At the r2SCAN on HSE06 geometries level, a complex of a P dopant on a Si site and a P dopant on a Si site in zircon-type HfSiO4 (charge +1, spin 1/2, about C1 symmetry, nucleus: Hf with 8 O at 2.10 to 2.37 Å, 3.52 Å from the atom with the most spin) (remark: this charge is never the stable one; the isotropic part lacks core polarization) shows a ¹⁷⁷Hf Fermi contact hyperfine interaction of -8.58 MHz and a ¹⁷⁷Hf dipolar HFC A_dip (A∥ = A_iso + 2A_dip) of 0.42 MHz.
According to r2SCAN on HSE06 geometries, a complex of a Sc dopant on a Hf site and an O vacancy in monoclinic HfO2 (charge 0, spin 1/2, on the O site with 3 Hf at a mean 2.08 Å, about C1 symmetry, nucleus: Hf with 6 O at 2.04 to 2.22 Å, 3.43 Å from the atom with the most spin) (remark: hardly checked against measurements for such a metal; the orbital term is left out, and may be large; the isotropic part lacks core polarization) has a ¹⁷⁷Hf Fermi contact hyperfine interaction of 83.3 MHz and a ¹⁷⁷Hf dipolar HFC A_dip (A∥ = A_iso + 2A_dip) of 9.21 MHz.
At the HSE06 level, a complex of a La dopant on a Hf site and an Y dopant on a Zr site in ordered Hf0.5Zr0.5O2 (space group Pc, #7) (polar orthorhombic phase, Hf and Zr in alternate (001) planes, charge -1, spin 1/2, about C1 symmetry, nucleus: Hf with 7 O at 2.02 to 2.22 Å, 2.2 Å from the atom with the most spin) (remark: this charge is never the stable one; the defect's images may have set the spin's place; the isotropic part lacks core polarization) shows a ¹⁷⁷Hf Fermi contact hyperfine interaction of -23.3 MHz and a ¹⁷⁷Hf dipolar HFC A_dip (A∥ = A_iso + 2A_dip) of -0.77 MHz.
At the HSE06 level, a complex of a Hf dopant on an Al site and a Hf dopant on an Al site in AlN (charge -1, spin 1/2, about Cs symmetry, nucleus: Hf with 5 N at 2.04 to 2.93 Å, part of the defect and with the most spin, mean of 2 alike) (remark: hardly checked against measurements for such a metal; the orbital term is left out, and may be large; the isotropic part lacks core polarization) shows a ¹⁷⁷Hf Fermi contact hyperfine interaction of 1.49 MHz and a ¹⁷⁷Hf dipolar HFC A_dip (A∥ = A_iso + 2A_dip) of -6.74 MHz.